Crystal & Symmetry & System & Theory & Remark & Result \\
\hline
cubic AlAgPdHf(110) surface & F-43m & t_film = 6.8 Å & r2SCAN+D3(BJ)-ATM+SOC & doubtful & mean density of states in a window of roughly ±0.2 eV centred on EF 0.677 states/eV per atom \\
tetragonal Sn3CdSe4(110) surface & P4/mmm & t_film = 14.7 Å & DFT-r2SCAN & - & vacuum work function 3.99 eV \\
hexagonal GaPtSr(11-20) surface & P-6m2 & t_film = 6.5 Å & MGGAC & doubtful & mean density of states in a window of roughly ±0.2 eV centred on EF 0.506 states/eV per atom \\
trigonal Al2WTa5C4 & P-3m1 & V_Ta^0 (site 3 of 3), 48-atom simulation cell, with respect to the elemental phases & DFT-PBEsol & - & E_f 5.08 eV \\
orthorhombic Sn2CuNiPd4 & Pmmm & Pt_Pd (site 1 of 3), x_Pt = 12.5% & DFT-HSE06 & - & mean density of states in a window of roughly ±0.4 eV centred on EF 0.283 states/eV per atom \\
Ni10SnSiSe4 & Cmmm & - & r2SCAN+rVV10 & - & volume per atom 14.6 Å3/atom \\
SrLaAuSTe2 & Cmcm & (010) surface, 21.6 Å film & DFT-r2SCAN & - & EA 2.78 eV \\
cubic Mo2NbTi & Fm-3m & Mo_Ti^0, 32-atom simulation cell, with respect to the elemental phases & DFT-PBEsol & - & E_f -0.21 eV \\